Relaxed structures from a DFT study of these cases:
- atomic C on the Ni/Si-terminated NiSi(010) surface; axes b < a < c, 1.7 C atoms/nm²
- subsurface interstitial C under the Ni/Si-terminated NiSi(010) surface; axes b < a < c, 1.7 C atoms/nm²
- inward diffusion of C at the Ni/Si-terminated NiSi(010) surface; axes b < a < c, 1.7 C atoms/nm²
- outward diffusion of C at the Ni/Si-terminated NiSi(010) surface; axes b < a < c, 1.7 C atoms/nm²
- the transition state for diffusion of C into the Ni/Si-terminated NiSi(010) surface; axes b < a < c, 1.7 C atoms/nm²

They can include metastable forms, forms that only their symmetry keeps from distorting, and reference structures, such as a clean host or a free molecule. Many lattices were held, and may come from another functional. Learned potentials proposed many of the starting structures, and made any amorphous part.

A slab (1 C, 28 Ni and 28 Si atoms), relaxed in rev-vdW-DF2 with the first 16 atoms held:
57
Lattice="7.6088 0 0 -0.6272 7.5829 0 0 0 23.6" pbc="T T F"
Ni 6.301 1.15 5.5
Ni 0.941 2.583 5.5
Si 3.208 2.787 5.5
Si 6.317 3.427 5.5
Ni 2.183 4.942 5.5
Ni 4.431 6.374 5.5
Si 6.699 6.578 5.5
Si 2.199 7.218 5.5
Si 4.782 0.365 7.181
Si 0.283 1.005 7.181
Ni 2.55 1.209 7.181
Ni 4.799 2.641 7.181
Si 0.664 4.156 7.181
Si 3.774 4.796 7.181
Ni 6.041 5 7.181
Ni 0.681 6.433 7.181
Si 3.193 2.79 8.834
Si 6.328 3.405 8.823
Si 6.695 6.588 8.84
Si 2.201 7.208 8.842
Ni 6.294 1.134 8.875
Ni 0.933 2.568 8.874
Ni 2.171 4.933 8.875
Ni 4.423 6.366 8.869
Si 4.763 0.364 10.531
Si 0.295 0.988 10.533
Ni 2.565 1.209 10.536
Ni 4.796 2.642 10.505
Si 0.646 4.156 10.526
Si 3.772 4.766 10.523
Ni 6.042 4.998 10.482
Ni 0.682 6.438 10.541
Ni 6.296 1.144 12.179
Ni 0.951 2.584 12.194
Si 3.237 2.777 12.24
Si 6.304 3.422 12.159
Ni 2.171 4.926 12.184
Ni 4.424 6.354 12.175
Si 6.677 6.538 12.206
Si 2.212 7.214 12.223
Si 0.361 0.964 13.787
Si 4.816 0.341 13.898
Ni 2.616 1.189 13.934
Ni 4.842 2.679 13.921
Si 0.564 4.145 13.877
Si 3.75 4.819 13.856
Ni 6.044 4.95 13.879
Ni 0.664 6.425 13.862
Ni 6.357 1.231 15.303
C 6.609 3.164 15.266
Ni 0.851 2.569 15.374
Ni 2.084 4.922 15.357
Ni 4.501 6.258 15.501
Si 6.707 6.744 15.517
Si 2.334 7.149 15.532
Si 3.114 2.879 15.555
Si 5.22 4.061 16.1

A slab (1 C, 28 Ni and 28 Si atoms), relaxed in rev-vdW-DF2 with the first 16 atoms held:
57
Lattice="7.6088 0 0 -0.6272 7.5829 0 0 0 23.6" pbc="T T F"
Ni 6.301 1.15 5.5
Ni 0.941 2.583 5.5
Si 3.208 2.787 5.5
Si 6.317 3.427 5.5
Ni 2.183 4.942 5.5
Ni 4.431 6.374 5.5
Si 6.699 6.578 5.5
Si 2.199 7.218 5.5
Si 4.782 0.365 7.181
Si 0.283 1.005 7.181
Ni 2.55 1.209 7.181
Ni 4.799 2.641 7.181
Si 0.664 4.156 7.181
Si 3.774 4.796 7.181
Ni 6.041 5 7.181
Ni 0.681 6.433 7.181
Si 3.195 2.787 8.839
Si 6.324 3.422 8.842
Si 6.691 6.582 8.843
Si 2.198 7.202 8.837
Ni 6.292 1.142 8.871
Ni 0.93 2.575 8.868
Ni 2.172 4.931 8.869
Ni 4.423 6.363 8.869
Si 4.75 0.361 10.517
Si 0.294 0.977 10.516
Ni 2.548 1.201 10.519
Ni 4.8 2.647 10.517
Si 0.639 4.165 10.522
Si 3.78 4.773 10.518
Ni 6.054 5.006 10.527
Ni 0.679 6.441 10.545
Ni 6.301 1.143 12.128
Ni 0.912 2.602 12.185
Si 3.158 2.792 12.163
Si 6.321 3.445 12.231
Ni 2.164 4.936 12.18
Ni 4.446 6.335 12.151
Si 2.157 7.197 12.242
Si 6.722 6.54 12.285
Si 4.784 0.353 13.724
Ni 4.763 2.644 13.726
Si 0.268 1.053 13.814
Si 3.802 4.74 13.831
Ni 2.556 1.205 13.884
Si 0.666 4.22 13.906
Ni 6.093 4.94 13.985
Ni 0.619 6.532 14.093
Ni 4.409 6.314 15.332
Ni 2.221 4.898 15.401
C 7.008 1.357 15.529
Ni 0.937 2.605 15.457
Si 3.227 2.858 15.593
Si 2.368 7.216 15.591
Si 6.222 3.145 15.687
Si 6.465 7.077 15.683
Ni 4.849 1.233 15.82

A slab (1 C, 28 Ni and 28 Si atoms), relaxed in rev-vdW-DF2 with the first 16 atoms held:
57
Lattice="7.6088 0 0 -0.6272 7.5829 0 0 0 23.6" pbc="T T F"
Ni 6.301 1.15 5.5
Ni 0.941 2.583 5.5
Si 3.208 2.787 5.5
Si 6.317 3.427 5.5
Ni 2.183 4.942 5.5
Ni 4.431 6.374 5.5
Si 6.699 6.578 5.5
Si 2.199 7.218 5.5
Si 4.782 0.365 7.181
Si 0.283 1.005 7.181
Ni 2.55 1.209 7.181
Ni 4.799 2.641 7.181
Si 0.664 4.156 7.181
Si 3.774 4.796 7.181
Ni 6.041 5 7.181
Ni 0.681 6.433 7.181
Si 3.193 2.786 8.839
Si 6.322 3.416 8.837
Si 6.686 6.583 8.838
Si 2.205 7.211 8.842
Ni 6.289 1.14 8.859
Ni 0.929 2.573 8.867
Ni 2.175 4.931 8.88
Ni 4.42 6.363 8.878
Si 4.774 0.367 10.537
Si 0.276 0.989 10.522
Ni 2.551 1.212 10.532
Ni 4.797 2.639 10.515
Si 0.645 4.146 10.536
Si 3.78 4.783 10.538
Ni 6.047 4.996 10.526
Ni 0.685 6.435 10.515
Ni 6.295 1.138 12.22
Ni 0.929 2.554 12.204
Si 3.197 2.787 12.209
Si 6.314 3.404 12.188
Ni 2.176 4.924 12.177
Ni 4.426 6.384 12.207
Si 6.703 6.596 12.182
Si 2.206 7.204 12.193
Ni 6.054 5.015 13.787
Ni 0.696 6.384 13.827
Si 4.839 0.409 13.921
Si 0.304 0.939 13.88
Ni 2.573 1.175 13.886
Ni 4.761 2.693 13.878
Si 0.644 4.093 13.895
Si 3.761 4.812 13.878
Ni 2.109 4.855 15.425
Ni 4.546 6.336 15.42
Si 2.372 7.073 15.424
Si 3.17 2.852 15.547
Ni 6.137 1.369 15.566
Ni 0.865 2.458 15.584
Si 6.323 3.611 15.583
Si 6.834 6.522 15.655
C 0.214 0.718 15.908

A slab (1 C, 28 Ni and 28 Si atoms), relaxed in rev-vdW-DF2 with the first 16 atoms held:
57
Lattice="7.6088 0 0 -0.6272 7.5829 0 0 0 23.6" pbc="T T F"
Ni 6.301 1.15 5.5
Ni 0.941 2.583 5.5
Si 3.208 2.787 5.5
Si 6.317 3.427 5.5
Ni 2.183 4.942 5.5
Ni 4.431 6.374 5.5
Si 6.699 6.578 5.5
Si 2.199 7.218 5.5
Si 4.782 0.365 7.181
Si 0.283 1.005 7.181
Ni 2.55 1.209 7.181
Ni 4.799 2.641 7.181
Si 0.664 4.156 7.181
Si 3.774 4.796 7.181
Ni 6.041 5 7.181
Ni 0.681 6.433 7.181
Si 3.188 2.796 8.831
Si 6.323 3.416 8.842
Si 6.678 6.58 8.83
Si 2.207 7.216 8.841
Ni 6.287 1.14 8.863
Ni 0.929 2.577 8.875
Ni 2.175 4.934 8.871
Ni 4.416 6.36 8.88
Si 4.757 0.37 10.527
Si 0.282 0.993 10.526
Ni 2.558 1.22 10.533
Ni 4.783 2.64 10.508
Si 0.672 4.169 10.539
Ni 6.04 4.992 10.526
Ni 0.688 6.445 10.491
Si 3.759 4.782 10.559
Ni 6.282 1.111 12.212
Ni 0.95 2.568 12.173
Si 3.222 2.801 12.247
Si 6.312 3.349 12.151
Ni 2.187 4.95 12.244
Ni 4.408 6.389 12.184
Si 6.686 6.586 12.154
Si 2.186 7.242 12.233
Ni 6.031 4.95 13.665
Si 0.599 4.156 13.825
Ni 0.642 6.43 13.801
Si 4.774 0.406 13.901
Si 0.31 0.926 13.858
Ni 2.592 1.219 13.949
Ni 4.763 2.7 13.979
Si 3.813 5.086 14.041
Ni 6.345 1.092 15.418
Ni 0.866 2.548 15.377
Si 3.049 3.026 15.417
Ni 2.022 5.01 15.392
Si 6.374 3.5 15.535
C -0.464 7.21 15.527
Ni 3.682 6.776 15.716
Si 5.783 5.981 15.819
Si 1.377 7.407 15.843

A slab (1 C, 28 Ni and 28 Si atoms), relaxed in rev-vdW-DF2 with the first 16 atoms held:
57
Lattice="7.6088 0 0 -0.6272 7.5829 0 0 0 23.6" pbc="T T F"
Ni 6.301 1.15 5.5
Ni 0.941 2.583 5.5
Si 3.208 2.787 5.5
Si 6.317 3.427 5.5
Ni 2.183 4.942 5.5
Ni 4.431 6.374 5.5
Si 6.699 6.578 5.5
Si 2.199 7.218 5.5
Si 4.782 0.365 7.181
Si 0.283 1.005 7.181
Ni 2.55 1.209 7.181
Ni 4.799 2.641 7.181
Si 0.664 4.156 7.181
Si 3.774 4.796 7.181
Ni 6.041 5 7.181
Ni 0.681 6.433 7.181
Si 3.196 2.789 8.839
Si 6.327 3.409 8.827
Si 6.689 6.583 8.835
Si 2.198 7.211 8.846
Ni 6.29 1.137 8.878
Ni 0.934 2.568 8.873
Ni 2.174 4.933 8.877
Ni 4.422 6.367 8.868
Si 4.757 0.361 10.532
Si 0.284 0.977 10.528
Ni 2.557 1.213 10.538
Ni 4.802 2.647 10.516
Si 0.642 4.158 10.515
Si 3.791 4.78 10.518
Ni 6.047 5.001 10.501
Ni 0.672 6.435 10.532
Ni 6.272 1.137 12.174
Ni 0.951 2.573 12.153
Si 3.252 2.805 12.233
Si 6.296 3.426 12.2
Ni 2.203 4.95 12.165
Ni 4.402 6.363 12.215
Si 6.652 6.524 12.218
Si 2.183 7.219 12.211
Si 0.668 4.185 13.737
Si 0.295 0.969 13.798
Si 4.741 0.424 13.866
Ni 2.545 1.241 13.855
Si 3.732 4.803 13.943
Ni 0.637 6.447 13.858
Ni 4.819 2.711 14.005
Ni 6.069 4.915 13.989
Ni 0.824 2.604 15.289
C 6.4 3.168 15.252
Ni 6.299 1.262 15.351
Ni 4.321 6.412 15.393
Si 3.074 2.864 15.542
Ni 1.979 4.914 15.484
Si 6.555 6.718 15.486
Si 2.202 7.214 15.509
Si -0.362 4.462 16.288

A slab (1 C, 28 Ni and 28 Si atoms), relaxed in rev-vdW-DF2 with the first 16 atoms held:
57
Lattice="7.6088 0 0 -0.6272 7.5829 0 0 0 23.6" pbc="T T F"
Ni 6.301 1.15 5.5
Ni 0.941 2.583 5.5
Si 3.208 2.787 5.5
Si 6.317 3.427 5.5
Ni 2.183 4.942 5.5
Ni 4.431 6.374 5.5
Si 6.699 6.578 5.5
Si 2.199 7.218 5.5
Si 4.782 0.365 7.181
Si 0.283 1.005 7.181
Ni 2.55 1.209 7.181
Ni 4.799 2.641 7.181
Si 0.664 4.156 7.181
Si 3.774 4.796 7.181
Ni 6.041 5 7.181
Ni 0.681 6.433 7.181
Si 3.195 2.779 8.836
Si 2.196 7.219 8.847
Ni 6.3 1.151 8.854
Ni 0.935 2.574 8.879
Si 6.327 3.432 8.861
Ni 2.156 4.933 8.854
Ni 4.414 6.365 8.885
Si 6.677 6.553 8.852
Si 4.755 0.409 10.482
Si 0.281 0.991 10.517
Ni 4.804 2.649 10.523
Si 3.736 4.731 10.497
Ni 0.687 6.433 10.515
Ni 2.554 1.223 10.555
Si 0.684 4.151 10.564
Ni 6.061 4.969 10.557
Ni 4.408 6.393 12.025
Ni 6.313 1.095 12.206
Ni 0.943 2.59 12.231
Si 2.22 7.164 12.179
Si 3.29 2.79 12.309
Ni 2.229 4.902 12.255
Si 6.862 6.63 12.289
Si 6.273 3.346 12.356
C 5.829 5.152 12.696
Si 0.324 0.958 13.847
Ni 2.611 1.139 13.813
Si 4.223 4.831 13.82
Si 4.773 0.276 13.89
Si 0.926 4.056 14.009
Ni 0.813 6.426 14.004
Ni 4.766 2.575 14.1
Ni 6.441 4.687 14.626
Ni 2.507 4.942 15.255
Ni 6.279 0.94 15.423
Si 2.709 2.732 15.506
Ni 4.498 6.346 15.526
Si 2.346 7.191 15.727
Si 7.114 2.891 15.782
Si 6.808 6.643 15.776
Ni 1.185 1.048 15.951

A slab (1 C, 28 Ni and 28 Si atoms), relaxed in rev-vdW-DF2 with the first 16 atoms held:
57
Lattice="7.6088 0 0 -0.6272 7.5829 0 0 0 23.6" pbc="T T F"
Ni 6.301 1.15 5.5
Ni 0.941 2.583 5.5
Si 3.208 2.787 5.5
Si 6.317 3.427 5.5
Ni 2.183 4.942 5.5
Ni 4.431 6.374 5.5
Si 6.699 6.578 5.5
Si 2.199 7.218 5.5
Si 4.782 0.365 7.181
Si 0.283 1.005 7.181
Ni 2.55 1.209 7.181
Ni 4.799 2.641 7.181
Si 0.664 4.156 7.181
Si 3.774 4.796 7.181
Ni 6.041 5 7.181
Ni 0.681 6.433 7.181
Si 3.191 2.798 8.832
Si 6.331 3.424 8.835
Si 6.669 6.587 8.817
Si 2.216 7.203 8.824
Ni 6.288 1.146 8.856
Ni 0.925 2.579 8.901
Ni 2.183 4.926 8.87
Ni 4.413 6.35 8.884
Si 4.762 0.383 10.516
Si 0.263 0.968 10.539
Ni 2.536 1.21 10.498
Ni 4.791 2.646 10.501
Ni 6.063 5.008 10.516
Ni 0.691 6.444 10.463
Si 0.707 4.193 10.561
Si 3.765 4.772 10.589
Si 6.288 3.376 12.113
Ni 4.458 6.389 12.139
Si 2.236 7.133 12.134
Ni 6.277 1.117 12.207
Ni 0.898 2.604 12.194
Si 3.204 2.714 12.214
Si 6.733 6.562 12.216
Ni 2.282 4.871 12.37
Ni 2.644 1.079 13.75
Si 0.345 1.013 13.795
C 5.843 4.018 13.804
Si 0.448 4.248 13.82
Ni 0.706 6.491 13.904
Si 4.874 0.245 14.009
Ni 4.696 2.495 13.962
Si 4.211 4.984 14.005
Ni 2.215 4.766 15.189
Ni 6.457 1.324 15.418
Si 2.917 2.628 15.468
Ni 6.505 4.604 15.463
Si 2.299 7.054 15.63
Ni 4.485 6.417 15.73
Ni 1.285 0.989 15.901
Si 6.758 6.829 15.912
Si 0.495 3.121 16.117

A slab (1 C, 28 Ni and 28 Si atoms), relaxed in rev-vdW-DF2 with the first 16 atoms held:
57
Lattice="7.6088 0 0 -0.6272 7.5829 0 0 0 23.6" pbc="T T F"
Ni 6.301 1.15 5.5
Ni 0.941 2.583 5.5
Si 3.208 2.787 5.5
Si 6.317 3.427 5.5
Ni 2.183 4.942 5.5
Ni 4.431 6.374 5.5
Si 6.699 6.578 5.5
Si 2.199 7.218 5.5
Si 4.782 0.365 7.181
Si 0.283 1.005 7.181
Ni 2.55 1.209 7.181
Ni 4.799 2.641 7.181
Si 0.664 4.156 7.181
Si 3.774 4.796 7.181
Ni 6.041 5 7.181
Ni 0.681 6.433 7.181
Si 3.201 2.796 8.841
Si 6.321 3.425 8.842
Si 6.669 6.582 8.823
Si 2.212 7.199 8.822
Ni 6.284 1.147 8.858
Ni 0.926 2.58 8.895
Ni 2.186 4.927 8.864
Ni 4.412 6.353 8.881
Si 4.763 0.374 10.527
Si 0.254 0.966 10.533
Ni 2.53 1.196 10.484
Ni 4.805 2.647 10.525
Si 0.692 4.196 10.538
Ni 6.057 5.013 10.537
Ni 0.681 6.447 10.479
Si 3.772 4.785 10.585
Si 3.164 2.736 12.148
Si 2.238 7.138 12.145
Ni 6.281 1.136 12.21
Ni 0.9 2.596 12.154
Si 6.305 3.426 12.164
Ni 4.446 6.382 12.171
Si 6.705 6.552 12.228
Ni 2.235 4.878 12.309
Ni 2.63 1.092 13.747
Si 0.367 0.969 13.779
Ni 4.642 2.498 13.814
Si 0.61 4.17 13.869
Ni 0.699 6.479 13.876
Si 4.918 0.298 14.024
C 5.933 3.915 13.971
Si 4.33 4.998 14.068
Ni 6.784 2.434 14.999
Ni 2.291 4.955 15.228
Si 2.895 2.802 15.287
Ni 6.715 4.98 15.382
Ni 4.462 6.502 15.738
Si 2.24 7.223 15.656
Ni 1.255 1.267 15.907
Si 6.657 7.193 15.938
Si 0.707 3.53 16.364
